DFT results

trigonal Sr2PtZn6 (P-3m1, No. 164); DFT-r2SCAN; bare plasma frequency ωpl 4.55 eV; rms band velocity at the Fermi level 6.48 ×10⁵ m/s; product of resistivity and mean free path 16.4 ×10⁻¹⁶ Ω m²; smallest intraband plasma frequency 4.27 eV; ωp,max 4.68 eV; ρ × λ (best axis) 15.7 ×10⁻¹⁶ Ω m²
monoclinic TaPd2Se3 (P21/m, No. 11); r2SCAN+rVV10; bare plasma frequency ωpl 1.86 eV; rms band velocity at the Fermi level 2.66 ×10⁵ m/s; product of resistivity and mean free path 41.5 ×10⁻¹⁶ Ω m²; smallest intraband plasma frequency 0.98 eV; ωp,max 2.68 eV; ρ × λ (best axis) 21.9 ×10⁻¹⁶ Ω m²
tetragonal Rh2VAl (P4/mmm, No. 123); DFT-r2SCAN; bare plasma frequency ωpl 4.23 eV; rms band velocity at the Fermi level 4.54 ×10⁵ m/s; product of resistivity and mean free path 13.4 ×10⁻¹⁶ Ω m²; smallest intraband plasma frequency 3.29 eV; ωp,max 5.66 eV; ρ × λ (best axis) 8.08 ×10⁻¹⁶ Ω m²
Mg2NiRuSb2 (Ibam); DFT-r2SCAN; bare plasma frequency ωpl 2.81 eV; rms band velocity at the Fermi level 3.50 ×10⁵ m/s; product of resistivity and mean free path 23.7 ×10⁻¹⁶ Ω m²; smallest intraband plasma frequency 2.56 eV; ωp,max 2.94 eV; ρ × λ (best axis) 22.6 ×10⁻¹⁶ Ω m²
Ba4PdCu (P2/m); r2SCAN+rVV10; bare plasma frequency ωpl 2.47 eV; rms band velocity at the Fermi level 3.65 ×10⁵ m/s; product of resistivity and mean free path 31.2 ×10⁻¹⁶ Ω m²; smallest intraband plasma frequency 2.30 eV; ωp,max 2.61 eV; ρ × λ (best axis) 28.6 ×10⁻¹⁶ Ω m²
Sc2Ag4In3 (P-3m1); DFT-r2SCAN; bare plasma frequency ωpl 3.72 eV; rms band velocity at the Fermi level 5.22 ×10⁵ m/s; product of resistivity and mean free path 19.8 ×10⁻¹⁶ Ω m²; smallest intraband plasma frequency 3.56 eV; ωp,max 3.80 eV; ρ × λ (best axis) 19.2 ×10⁻¹⁶ Ω m²
tetragonal Sc2Ir5B2P (P4/mbm, No. 127); DFT-r2SCAN; bare plasma frequency ωpl 3.98 eV; rms band velocity at the Fermi level 6.24 ×10⁵ m/s; product of resistivity and mean free path 20.2 ×10⁻¹⁶ Ω m²; smallest intraband plasma frequency 2.48 eV; ωp,max 5.93 eV; ρ × λ (best axis) 8.83 ×10⁻¹⁶ Ω m²
hexagonal V5P3 (P63/mcm, No. 193); DFT-r2SCAN; bare plasma frequency ωpl 2.58 eV; rms band velocity at the Fermi level 2.00 ×10⁵ m/s; product of resistivity and mean free path 16.8 ×10⁻¹⁶ Ω m²; smallest intraband plasma frequency 2.39 eV; ωp,max 2.92 eV; ρ × λ (best axis) 14.2 ×10⁻¹⁶ Ω m²
orthorhombic ZnInSnS4 (Imma, No. 74); DFT-r2SCAN; bare plasma frequency ωpl 2.54 eV; rms band velocity at the Fermi level 4.42 ×10⁵ m/s; product of resistivity and mean free path 34.6 ×10⁻¹⁶ Ω m²; smallest intraband plasma frequency 2.22 eV; ωp,max 2.96 eV; ρ × λ (best axis) 26.6 ×10⁻¹⁶ Ω m²
hexagonal Mn2GeC (P63/mmc, No. 194); DFT-r2SCAN; bare plasma frequency ωpl 1.44 eV; rms band velocity at the Fermi level 2.72 ×10⁵ m/s; product of resistivity and mean free path 68.9 ×10⁻¹⁶ Ω m²; smallest intraband plasma frequency 1.42 eV; ωp,max 1.48 eV; ρ × λ (best axis) 59.6 ×10⁻¹⁶ Ω m²
IrBe5 (F-43m); DFT-r2SCAN; bare plasma frequency ωpl 6.03 eV; rms band velocity at the Fermi level 6.29 ×10⁵ m/s; product of resistivity and mean free path 9.18 ×10⁻¹⁶ Ω m²
monoclinic Sc2Mn3Ru (C2/m, No. 12); DFT-r2SCAN; bare plasma frequency ωpl 3.06 eV; rms band velocity at the Fermi level 3.05 ×10⁵ m/s; product of resistivity and mean free path 17.7 ×10⁻¹⁶ Ω m²; smallest intraband plasma frequency 2.82 eV; ωp,max 3.39 eV; ρ × λ (best axis) 13.6 ×10⁻¹⁶ Ω m²